DFT results

elpasolite-type FeLiK2F6 (space group Fm-3m) was studied in r2SCAN+U, where its separation of the two highest valence bands in the VBM spin channel equals 0.20 eV.